DFT results

## I3OSr2 in C2/m
r2SCAN+rVV10 results
mass per unit volume: 4.53 g/cm3
cohesion energy: 3.84 eV/atom

## BiClO4Y2 in P4/mmm
HSE06+D3 results
average volume per atom: 17.0 Å³ per atom